Calculated properties

According to the study of a defect (r2SCAN, against HSE06's band edges), V on Ti's site in LiNbO3-type ZnTiO3 (space group R3c) has a ΔEf of the defect at midgap under optimal growth conditions for its formation of -0.06 eV.

According to the study of a defect (r2SCAN+rVV10, against HSE06's band edges), interstitial Li (Li_i) in monoclinic N6S5 (space group C2/c) has a ΔEf of the defect at midgap under optimal growth conditions for its formation of -0.15 eV and a midgap interstitial formation energy E_form relative to the elemental phase of -2.41 eV.

According to the study of a defect (r2SCAN, against HSE06's band edges), substitutional Si on the Ge site (SiGe) in pyrite-type GeN2 (space group Pa-3) has a ΔEf of the defect at midgap under optimal growth conditions for its formation of 0.33 eV.

At the the study of a defect (r2SCAN, against HSE06's band edges) level, interstitial O in Bi7Ta3O18 (space group P1) shows a ΔEf of the defect at midgap under optimal growth conditions for its formation of 0.49 eV and a midgap interstitial formation energy E_form relative to the elemental phase of -0.61 eV.